Computed values

| compound | symmetry | case | method | remark | result |
|---|---|---|---|---|---|
| low-density amorphous InGaZnO4 (5.53 g/cm³) | - | O atom (neighbours In at 2.04 Å (which has 5 O), In at 2.10 Å (5 O), In at 2.15 Å (6 O); 3.01 Å from the defect) at an O vacancy holding one H (charge 0; as H on metal; the missing O was bonded to 1 In and 2 Zn; nearest metals Zn at 1.3 Å, Zn at 2.1 Å, In at 2.1 Å, Ga at 3.1 Å and Zn at 3.7 Å) | r2SCAN | not checked against measurements; a learned potential made the glass; it may ionize in a larger cell; this form is never the stable one in HSE06 | isotropic ¹⁷O hyperfine constant a_iso -53.7 MHz; principal ¹⁷O hyperfine coupling constant of smallest magnitude -40.1 MHz; intermediate-magnitude principal value of the ¹⁷O hyperfine tensor -40.5 MHz; principal ¹⁷O hyperfine coupling constant of largest magnitude -80.5 MHz |
| gas-phase dissociative ionization e⁻ + AlMe(NHtBu) → AlMe⁺ + NHtBu + 2 e⁻ | - | - | PBE0-D3(BJ)//ωB97X-D3(BJ) | not checked against measurements | thermodynamic energy threshold E_thr at 0 K 10.39 eV |
| iridium(IV) oxide | P42/mnm | point defect H_i, at 1 bar H2, assuming no compound formation | RPBE on rescaled r2SCAN geometries | not checked against measurements | log10 of the hydrogen solubility (atoms per host atom) at 100 °C -8.9; log10 of the hydrogen solubility (atoms per host atom) at 400 °C -6.5; log10 of the hydrogen solubility (atoms per host atom) at 800 °C -5.4 |
| gas-phase dissociation BBr3(PMe3)⁻ (in loosely held pieces) → BBr2(PMe3)⁻ + Br | - | - | ωB97M-V//ωB97X-D3(BJ) | not checked against measurements | E_diss at 0 K 3.83 eV |
| O(2×1)/Mo(110) with threefold-hollow adsorption at θ_O = 0.5 | - | N atom (in N2; bonded to N) of reacted N2O (split into N2 (on Mo) and O (on Mo)), coverage 0.89 × 10¹⁴ cm⁻² | r2SCAN on r2SCAN+rVV10 geometries | other products may be lower | Q_Bader of N (ground state) 0.33 e; Bader charge of N with the core hole (hole charge included) -0.61 e; adsorbate's uptake of Bader electrons in response to core ionisation (overstates the charge transfer) 1.05 |
| In-Ga-Zn oxide (amorphous, 1:1:4 metal atomic ratio) | - | Ga atom (neighbours O at 1.83, 1.85 and 1.87 Å; H at 1.61 Å; nearest metal Zn at 2.87 Å; 1.61 Å from the defect) at an O vacancy holding two H (charge 0; as two H on metals; the missing O was bonded to 2 Ga and 1 Zn; nearest metals Zn at 1.9 Å, Ga at 1.9 Å, Ga at 2.1 Å, Ga at 3.0 Å and Ga at 3.1 Å) | HSE06 ΔSCF on r2SCAN geometries | not checked against measurements; a learned potential made the glass; includes a lasting rearrangement of the glass | XPS chemical shift ΔEb of the Ga 2p level relative to its mean in the defect-free film 0.12 eV |
| amorphous In-Ga-Zn oxide (In:Ga:Zn = 1:2:1) | - | Ga atom (bonded to 4 O; 3.17 Å from the defect) at an O vacancy holding two H (charge +2; as one H on metal and a hydroxyl; the missing O was bonded to 2 In, 1 Ga and 1 Zn; nearest metals Zn at 2.0 Å, Ga at 2.1 Å, In at 2.5 Å, In at 2.9 Å and Ga at 3.2 Å) | r2SCAN | not checked against measurements; a learned potential made the glass; without the cell's charged background, about 0.2 eV higher per unit of positive charge; with the core hole its sign may differ | initial-state ΔBE(Ga 1s) vs. the Ga mean in the defect-free film 0.20 eV; Ga 1s binding energy shift without final-state effects, relative to the same atom in the absence of the defect 0.18 eV |
| α-quartz SiO2 | P3221 | B on Si's site next to C on Si's site, charge 0, spin 1/2, about C1 symmetry | r2SCAN on HSE06 geometries | - | net unpaired spin on all boron atoms combined 0.00 electrons; net unpaired spin on all carbon atoms combined 0.00 electrons; net unpaired spin on all oxygen atoms combined 1.00 electrons; net unpaired spin on all silicon atoms combined 0.00 electrons |
| In-Ga-Zn oxide (amorphous, 3:1:1 metal atomic ratio) | - | O atom (bonded to 3 In and 1 Ga; 2.59 Å from the defect) at an O vacancy holding one H (charge -1; as H on metal; the missing O was bonded to 3 In and 1 Ga; nearest metals Ga at 1.4 Å, In at 2.0 Å, In at 2.5 Å, In at 3.6 Å and Ga at 3.9 Å) | r2SCAN | such values missed their lab check; a learned potential made the glass; metals trap two of the electrons, and in HSE06 such forms are almost never as stable as charge +1 | C_Q (e²qQ/h) of ¹⁷O 2.80 MHz; quadrupolar asymmetry 0.37 |
| 4H-carborundum | - | point defect Be_C, cubic-like C lattice site (k), N↑ − N↓ = 0 at charge +2 and 1 at charge +1 (moments in μB), local-minimum but not lowest-energy structure at charge +1 | HISS + one-dimensional multiphonon theory with HSE06 coupling | it has rearranged away from the named sites; one charge is never the lowest (negative U); from an extrapolated curve; other routes probably dominate; such values missed their lab check badly, and real capture can be far faster | electron trapping cross-section at 300 K, direct multiphonon mechanism, trap charge +2 before capture 1e-21 cm² |
| O dangling bond (backed by one Si) with added H near the interface of SiO2 on Si(001) (model 2) | - | 3.8 Å deep in a-SiO2, measured from interface 2 | HISS | one site in one model; its depth differs with its charge; a lower structure may be missing; the same calculation in HSE06 missed its lab check | passivation energy relative to H2 molecules (negative if exothermic) with the Fermi level at Si midgap -2.42 eV |
| an adlayer of iPr-amd on Ni/Si-terminated NiSi(010) (axes b < a < c) | - | 1.73 nm² cell, iPr-amd: N,N'-diisopropylacetamidinate | rev-vdW-DF2 | not checked against measurements; a forced packing, past saturation | integral formation energy per adsorbate at 2.3 nm⁻² coverage, vs. CH4(g), NH3(g) and H2(g) 5.78 eV |
| Cl_Si substitutional defect at the coincidence-site interface of tetragonal-phase WSi2(110) and Ti-terminated TiN(111) | - | solute coverage 1 atom per 0.71 nm², 4:9 coincidence cell, 0.2° rotation, TiN strained 1.2% and 0.4% | r2SCAN | this method missed its lab check; an idealized interface, with no sites tried inside the TiN; the conductor would break within itself first | change in ideal work of separation per segregant atom, Rice-Wang thermodynamic model, segregant on the WSi2 fracture surface (negative if embrittling) -3.78 eV; shift in the work of separation per unit interface area due to segregation, for cleavage leaving the solute on WSi2 -0.85 J/m^2 |
| SiHCl3* -> SiCl3* + H* on PtSi(011) with Si termination, in the b < a < c setting | - | - | r2SCAN+rVV10//rev-vdW-DF2 | not checked against measurements | reaction energy with each species adsorbed separately -1.62 eV |
| W-rich antiphase boundary on (0 0 1) with displacement vector 1/3[0 0 -1] in C11b WSi2 | - | - | PBEsol | not checked against measurements | anti-phase boundary energy with μ_Si set to that of elemental silicon 2.056 J/m^2 |
| conversion of the ring species cyclo[CH2CH2CH2CH2CH2CH2CHCH]* to cyclo[CH2CH2CH2CHCH2CH2CHCH]* with release of H* onto Al/Ir-terminated IrAl(110) | - | - | rev-vdW-DF2 | this method missed its lab check | forward barrier Ea,fwd, referenced to the adsorbed reactant 1.23 eV; transition-state energy relative to the gas-phase reactant -0.37 eV |